{"compound": "wurtzite aluminum nitride", "system": "Be_Al–Sc_Al center, charge 0, spin 1/2, about C1 symmetry, nucleus: N with 4 Al at 1.89 to 1.90 Å, 2.88 Å from the atom with the most spin", "method": "PBEsol on HSE06 geometries", "isotropic ¹⁴N hfcc [MHz]": 2.67, "¹⁴N anisotropic hyperfine constant b (A∥ = a + 2b) [MHz]": 3.07, "e²Qq/h (¹⁴N) [MHz]": 0.31, "Voronoi spin population of the atom [electrons]": 0.058}
{"compound": "wurtzite gallium nitride", "space_group": "P6_3mc", "system": "Os_Ga, charge +2, spin 1/2, about Cs symmetry, nucleus: N with 1 Os at 1.88 Å and 3 Ga at 2.02 to 2.06 Å, 1.88 Å from the atom with the most spin, mean of 2 alike", "method": "DD-PBE0 on HSE06 geometries", "isotropic ¹⁴N hfcc [MHz]": -0.07, "¹⁴N anisotropic hyperfine constant b (A∥ = a + 2b) [MHz]": 4.14, "e²Qq/h (¹⁴N) [MHz]": 0.81, "Voronoi spin population of the atom [electrons]": 0.071}
{"compound": "BN", "space_group": "F-43m", "system": "Zn on B's site, charge +1, spin 1, about C3v symmetry, nucleus: N with 4 B at 1.55 to 1.57 Å, 2.38 Å from the atom with the most spin, mean of 3 alike", "method": "DD-PBE0 on HSE06 geometries", "isotropic ¹⁴N hfcc [MHz]": 1.38, "¹⁴N anisotropic hyperfine constant b (A∥ = a + 2b) [MHz]": 1.26, "e²Qq/h (¹⁴N) [MHz]": 0.33, "Voronoi spin population of the atom [electrons]": 0.039}